## C (Fd-3m), Ge on C's site next to S on C's site, charge -1, spin 1/2, about Cs symmetry, nucleus: C with 4 C at 1.51 to 1.55 Å, 5.3 Å from the atom with the most spin, mean of 2 alike
HSE results
isotropic HFCC for ¹³C: 19.1 MHz
dipolar ¹³C hyperfine coupling constant T (A∥ = a_iso + 2T): 1.03 MHz
integrated spin magnetization in the atom's Voronoi volume: 0.011 electrons
N_s↑ − N_s↓ in the atom's PAW sphere: 0.003 electrons
spin-up minus spin-down p occupation in the atom's PAW sphere: 0.005 electrons